Al(001)–KMgF3(110) interface by r2SCAN+rVV10 (remark: this method failed a lab check: a work of adhesion's change between two substrates) => work of separation 0.55 J/m², work of adhesion (at most twice the metal's surface energy) 0.55 J/m², contact angle 123 degrees
AlAs(110) contacted by HfRh3 by r²SCAN => interface energy 0.52 J/m²
cubic Si(111)/monoclinic ZnSiO3(100) junction by r2SCAN+rVV10 => shortest distance across 1.68 Å
CuAu(101)–α-cristobalite-type SiO2(001) interface by r2SCAN+rVV10 => spacing 1.10 Å